{"formula": "Mn3Co4Ga intermetallic", "sg": "P4/mmm", "xc": "PBEsol+SOC", "density of states within about 0.2 eV of the Fermi level [states/eV per atom]": 0.713, "largest spin moment on one atom [μB]": 2.723, "largest orbital moment on one atom, in size [μB]": 0.030}
{"formula": "2H-WSSe", "sg": "P63mc", "xc": "r²SCAN+rVV10", "density of states within about 0.2 eV of the Fermi level [states/eV per atom]": 0.322}
{"formula": "γ-TiAl", "sg": "P4/mmm", "case": "+1.5% shear strain between [110] and [001]", "xc": "HSE06", "density of states within about 0.2 eV of the Fermi level [states/eV per atom]": 0.553, "mean Fermi velocity [10⁵ m/s]": 5.434, "energy relative to the unstrained cell [meV/atom]": 1.447, "shear stress [GPa]": 1.925}
{"formula": "TiAgAl3 intermetallic", "sg": "P3m1", "case": "at 10 GPa", "xc": "r2SCAN", "density of states within about 0.2 eV of the Fermi level [states/eV per atom]": 0.544}
{"formula": "TiCr2 intermetallic", "sg": "Fd-3m", "case": "at 16 GPa", "xc": "HSE06", "density of states within about 0.2 eV of the Fermi level [states/eV per atom]": 0.324}
{"formula": "barium tantalum oxide Ba2TaO4", "sg": "I4/mmm", "case": "uniaxial [001] strain of +1.6%", "xc": "LDA", "density of states within about 0.2 eV of the Fermi level [states/eV per atom]": 0.326}
{"formula": "CeAsSb", "sg": "P4/nmm", "xc": "r2SCAN", "remark": "doubtful", "density of states within about 0.2 eV of the Fermi level [states/eV per atom]": 0.586}
{"formula": "zinc silicon nitride", "sg": "R-3m", "xc": "HSE06", "density of states within about 0.2 eV of the Fermi level [states/eV per atom]": 0.106}